First-principles data

Formula  Symmetry  Case  Theory  Remark  Result
(11-20) trigonal SnInAgCu surface  P3m1  film 4.3 angstroms in thickness  revPBE  -  electronic DOS in a window of about ±0.2 eV centered on the Fermi energy 0.711 states/eV per atom
CaMg2  P63/mmc  (10-10) surface, 5.4 Å film  PBEsol  -  electronic DOS in a window of about ±0.2 eV centered on the Fermi energy 0.862 states/eV per atom
(001) orthorhombic MoHfSi surface  Pnma  film 16.3 angstroms in thickness  PBEsol  -  electronic DOS in a window of about ±0.2 eV centered on the Fermi energy 0.519 states/eV per atom
Fe3Co2  -  (0001) film, about 8 Å thick ({111} on the underlying cubic axes)  PBE  -  electronic DOS in a window of about ±0.2 eV centered on the Fermi energy 0.868 states/eV per atom; spin polarization P close to the Fermi level -60.35 %; max. atomic spin moment ms 2.652 Bohr magnetons
(10-10) trigonal Zr2HfCN2 surface  P-3m1  film 5.6 angstroms in thickness  r2SCAN  -  electronic DOS in a window of about ±0.2 eV centered on the Fermi energy 0.493 states/eV per atom
monoclinic Zn2SrN2  P2/m  -  r²SCAN+D3(BJ)  -  electronic DOS in a window of about ±0.2 eV centered on the Fermi energy 0.176 states/eV per atom
trigonal FeAuTe2  P-3m1  -  PBEsol  doubtful  electronic DOS in a window of about ±0.2 eV centered on the Fermi energy 0.865 states/eV per atom; average vF 2.822 10⁵ m/s
(110) cubic TiRu2Nb surface  Fm-3m  film 4.4 angstroms in thickness  r2SCAN  doubtful  electronic DOS in a window of about ±0.2 eV centered on the Fermi energy 0.785 states/eV per atom